Simulation summary

Calculations on V_O with added S near the a-HfO2/a-InGa3Zn2O8 interface (0.7 Å into the amorphous InGa3Zn2O8 from interface 1) with TASK (remark: one site in one model; shallow levels aren't counted; includes a wider rearrangement of the stack; a more oxidized form may be more stable) yield an equilibrium trap charge state with EF at Ev of a-InGa3Zn2O8 of 6 e.
With DFT-r2SCAN, we obtain for N on O's site near the interface of amorphous Al2O3 on amorphous InGa3Zn2O8 (6.3 Å into the amorphous InGa3Zn2O8 from interface 1) (remark: one site in one model; shallow levels aren't counted; includes a wider rearrangement of the stack; a more oxidized form may be more stable) an equilibrium trap charge state with EF at Ev of a-InGa3Zn2O8 of 5 e and a stable charge state with the Fermi level at the conduction band minimum of a-InGa3Zn2O8 of 4 e.